Calculated properties

hcp Nb by r²SCAN => N(E) within ~0.2 eV of EF 1.321 states/eV per atom, average Fermi velocity 4.855 10⁵ m/s
RhMn3N (Pm-3m, #221), at p = 12 GPa by GGA-PBEsol => N(E) within ~0.2 eV of EF 1.164 states/eV per atom
Al5CuNi4 (P-6m2, #187) by GGA-PBE => N(E) within ~0.2 eV of EF 0.394 states/eV per atom
AgIn2S4 (I4/mmm) by GGA-PBE => N(E) within ~0.2 eV of EF 0.753 states/eV per atom
AgSbSe2 (R-3m, #166) by GGA-PBEsol (remark: doubtful) => N(E) within ~0.2 eV of EF 0.137 states/eV per atom
Mo2Re2TaP5 (Amm2, #38), at p = 7.5 GPa by rSCAN => N(E) within ~0.2 eV of EF 0.453 states/eV per atom
NiCu (Pm-3m) by r²SCAN (remark: doubtful) => N(E) within ~0.2 eV of EF 1.122 states/eV per atom, degree of spin polarisation around EF -71.63 %
Ga2Ag2Ce (I4/mmm, #139) by GGA-PBE (remark: doubtful) => N(E) within ~0.2 eV of EF 0.563 states/eV per atom, degree of spin polarisation around EF -3.68 %
Nb2SnSe6, 2D form, with the lattice vectors of SnNb2S6 by GGA-PBEsol (remark: doubtful) => N(E) within ~0.2 eV of EF 0.436 states/eV per atom
CuPt-ordered In2AsSb (R3m) by GGA-PBE (remark: doubtful) => N(E) within ~0.2 eV of EF 0.030 states/eV per atom
Hg3Bi (Fm-3m) by PW91 (remark: doubtful) => N(E) within ~0.2 eV of EF 0.482 states/eV per atom
B1 YS by GGA-PBE => N(E) within ~0.2 eV of EF 0.461 states/eV per atom, average Fermi velocity 8.638 10⁵ m/s, direction-averaged Drude plasma frequency 6.945 eV, orientation-averaged ρλ product 9.725 10⁻¹⁶ Ω m²